Within rigid-ion Morse (force field), Zn2Mg3O5 (R-3m, rhombohedral) (ε_biax = -4.5% in the (0001) plane) is found to have an E(ε) − E(0) of 48.37 meV per atom and a mean in-plane normal stress in the tension-positive convention of -19.92 GPa.

Within PET-OMAD-S (machine-learned potential), TiZrO4 (Cmmm, orthorhombic) ([100], [010] shear strain component = +4.5%) is found to have an E(ε) − E(0) of 2.861 meV per atom and a shearing stress (τ) of 1.818 GPa.

A 2D form of Hf2Te3S3 (biaxially strained in plane by +3%) was studied in DFT-r2SCAN, where its E(ε) − E(0) equals 8.599 meV per atom and its mean normal membrane stress (tension positive) equals 1.639 N/m.

Nb2TaZrN4 (P-6m2, hexagonal) (uniaxial [0001] strain of -1.5%) was studied in PET-MAD-S 1.6 (machine-learned potential), where its E(ε) − E(0) equals 4.063 meV per atom and its tension-positive uniaxial stress equals -7.879 GPa.

vacancy-ordered double perovskite Rb2SnCl6 (Fm-3m) (+3% uniaxial strain along [110], other dimensions held) was studied in MACE-MPA-0 (machine-learned potential), where its E(ε) − E(0) equals 1.168 meV per atom and its tension-positive uniaxial stress equals 0.373 GPa.

Within DFT-r2SCAN, Ti2SrBaO6 (Fm-3m, cubic) (ε_biax = +0.5% in the (001) plane) is found to have an E(ε) − E(0) of 0.597 meV per atom and a mean in-plane normal stress in the tension-positive convention of 1.802 GPa.

Within PET-MAD-S 1.6 (machine-learned potential), HfZrC2 (R-3m) (+2% biaxial strain in the (0001) plane) is found to have an E(ε) − E(0) of 14.30 meV per atom and a mean in-plane normal stress in the tension-positive convention of 8.761 GPa.

LiI (P63mc) (+2.4% biaxial strain in the (0001) plane, other dimensions held) was studied in DFT-PBE, where its E(ε) − E(0) equals 3.600 meV per atom and its mean in-plane normal stress in the tension-positive convention equals 0.737 GPa.

Within PET-MAD-S 1.6 (machine-learned potential), Mo3TiN2 (Imm2, orthorhombic) (+2% (001) biaxial strain, out-of-plane dimension fixed) is found to have an E(ε) − E(0) of 18.75 meV per atom and a mean in-plane normal stress in the tension-positive convention of 11.97 GPa.

AgI (F-43m) (-1.5% biaxial strain in the (001) plane) was studied in GFN1-xTB (tight binding), where its E(ε) − E(0) equals 1.530 meV per atom and its mean in-plane normal stress in the tension-positive convention equals -0.457 GPa.

Al4As3Sb (Pmm2, orthorhombic) (ε_biax = -2.4% in the (100) plane) was studied in DFT-PBEsol, where its E(ε) − E(0) equals 12.13 meV per atom and its mean in-plane normal stress in the tension-positive convention equals -3.342 GPa.

Within DFT-PBE, Ag3KSe2 (C2/m, monoclinic) (ε_biax = +1.5% in the (010) plane) is found to have an E(ε) − E(0) of 1.631 meV per atom and a mean in-plane normal stress in the tension-positive convention of 0.715 GPa.